formula & space group & case & functional & remark & result \\
\hline
rhombohedral lanthanum aluminate & - & tungsten replacing aluminum & r²SCAN with HSE06 band edges & such peaks were too low in GaN & PL peak position for radiative hole capture by the +2 charge state 2.08 eV \\
luzonite-type Ga$_{3}$AlAs$_{4}$ & - & titanium replacing aluminum, atomically ordered alloy & r²SCAN with HSE06 band edges & such peaks were too low in GaN; this method missed its lab check on levels & luminescence peak if a centre of charge +1 captures an electron radiatively 0.88 eV \\
magnesium aluminate spinel & #227 & manganese replacing magnesium & r²SCAN with HSE06 band edges & such peaks were too low in GaN; this method missed its lab check on levels & luminescence peak if a centre of charge +1 captures an electron radiatively 3.31 eV \\
Al$_{7}$BN$_{8}$ & #8 & lead replacing aluminum, ordered compound, not a random alloy, Wyckoff site 4b, 4 × N at d$_{avg}$ = 1.90 Å & r²SCAN with HSE06 band edges & such peaks were too low in GaN; this method missed its lab check on levels & PL peak position for radiative hole capture by the 0 charge state 2.36 eV \\
Zn4SeS3 & P-43m & Pb on Zn's site, an ordered alloy & r²SCAN with HSE06 band edges & such peaks were too low in GaN & luminescence peak if a centre of charge +1 captures an electron radiatively 1.65 eV \\
InAl$_{3}$P$_{4}$ & #215 & ruthenium replacing indium, atomically ordered alloy & r²SCAN with HSE06 band edges & such peaks were too low in GaN & PL peak position for radiative hole capture by the 0 charge state 1.00 eV \\
InAl$_{3}$As$_{4}$ & #215 & tantalum replacing aluminum, atomically ordered alloy & r²SCAN with HSE06 band edges & such peaks were too low in GaN & luminescence peak if a centre of charge +1 captures an electron radiatively 0.99 eV \\
Mg$_{3}$CdTe$_{4}$ & #215 & antimony replacing cadmium, atomically ordered alloy & r²SCAN+rVV10 with HSE06 band edges & such peaks were too low in GaN & PL peak position for radiative hole capture by the 0 charge state 0.90 eV \\
rhombohedral BaTiO3 & R3m & Bi on Ti's site & r²SCAN with HSE06 band edges & such peaks were too low in GaN; this method missed its lab check on levels & luminescence peak if a centre of charge 0 captures an electron radiatively 1.16 eV \\